| compound | symmetry | case | functional | result |
|---|---|---|---|---|
| Mg3 O8 Sn5 | Cmm2 | isolated sheet, 1 layer | HLE17 | electron effective mass 0.71 mₑ |
| Hf2TiMoN2 | Amm2 | (010) surface, 14.9 Å film | HSE06 hybrid DFT | WF 3.7 eV |
| Ge1 Rh2 Si1 Sr1 | I4mm | - | r2SCAN+SOC | DOS within ~0.4 eV of E_F 0.321 states/eV per atom |
| Mg3LaY2Ir3 | Amm2 | (010) surface, 12.5 Å film | vdW-DF-C09 | WF 2.5 eV |